Computed values

Calculations on the (110) surface of DyAl (Pm-3m) (10.1 Å film) with DFT (PBEsol) (remark: doubtful: the run may have ended in a false, metastable or unconverged electronic or spin state) yield a magnetic moment per atom of 2.39 μB per atom.
With r2SCAN meta-GGA, we obtain for the (0 0 1) facet of Pt₅NiCu₆ (No. 71) (5.7-Å-thick slab) a magnetic moment per atom of 0.10 μB per atom.
Calculations on MnFe₂CoNi₆ (No. 11) with r2SCAN meta-GGA yield a magnetic moment per atom of 1.55 μB per atom.
With HSEsol, we obtain for the (11-20) facet of Co₄Pd (No. 166) (6.3-Å-thick slab) (remark: doubtful: the cells may be in different spin or electronic states, so their differences needn't come from the stated change) a magnetic moment per atom of 1.66 μB per atom.
Calculations on BaCaSrFeO6 (I-4) with HSE06 hybrid DFT yield a magnetic moment per atom of 0.40 μB per atom.
Calculations on a (001) film of CeSbTe (about 9 Å thick, with S for the outermost Te) with r2SCAN meta-GGA yield a magnetic moment per atom of 0.33 μB per atom.
With r2SCAN meta-GGA, we obtain for the (0 0 1) facet of MnAu₂Ag₆ (No. 12) (18.1-Å-thick slab) a magnetic moment per atom of 0.51 μB per atom.
With DFT-LDA, we obtain for the (0001) facet of VAu₃ (No. 194) (9.2-Å-thick slab) (remark: not the ground state) a magnetic moment per atom of 0.71 μB per atom.
Calculations on an ultrathin sheet of MnSn₂O₂Cl₂ (No. 12) (thickness 1 layer) with HSEsol (remark: not the ground state) yield a magnetic moment per atom of 0.71 μB per atom.
Calculations on the (0 1 0) facet of BaAg₂VS₄ (No. 23) (3.5-Å-thick slab) with DFT (PBEsol) yield a magnetic moment per atom of 0.12 μB per atom.
With WC, we obtain for the (1 1 0) facet of RuCo₄Ni (No. 38) (5.3-Å-thick slab) a magnetic moment per atom of 1.41 μB per atom.
Calculations on VRhAs (No. 62) with r2SCAN meta-GGA yield a magnetic moment per atom of 0.53 μB per atom.
With MN15-L, we obtain for HfV (No. 221) a magnetic moment per atom of 1.51 μB per atom.
With HSE06 hybrid DFT, we obtain for BaOsCoO₆ (No. 149) a magnetic moment per atom of 0.11 μB per atom.
With r2SCAN meta-GGA, we obtain for NdPtIn (No. 189) a magnetic moment per atom of 1.15 μB per atom.
Calculations on CrMn₂Co (No. 123) with DFT-LDA (remark: doubtful) yield a magnetic moment per atom of 1.17 μB per atom.
Calculations on the (11-20) facet of KHoS₂ (No. 166) (4.0-Å-thick slab) with SOGGA (remark: not the ground state) yield a magnetic moment per atom of 1.00 μB per atom.
With HSE06 hybrid DFT, we obtain for the (100) surface of Rh4CoNi5 (C2/m) (19.1 Å film) (remark: doubtful: the run may have ended in a false, metastable or unconverged electronic or spin state) a magnetic moment per atom of 1.16 μB per atom.
With AM05, we obtain for the (0 0 1) facet of Mo₂VO₆ (No. 136) (4.2-Å-thick slab) a magnetic moment per atom of 0.33 μB per atom.
With TASK, we obtain for Pu₂O₂S (No. 164) a magnetic moment per atom of 2.00 μB per atom.
With DFT (PBEsol), we obtain for the (10-10) surface of DyAgSn (P63mc) (4.1 Å film) a magnetic moment per atom of 1.60 μB per atom.
Calculations on NaSmTe2 (R-3m) with HISS yield a magnetic moment per atom of 1.25 μB per atom.
With AM05, we obtain for the (11-20) facet of double perovskite La₂FeCoO₆ (No. 148) (10.9-Å-thick slab) a magnetic moment per atom of 0.56 μB per atom.
With optPBE-vdW, we obtain for an ultrathin sheet of NiC₄N₂H₈O₄ (No. 12) (2L) a magnetic moment per atom of 0.11 μB per atom.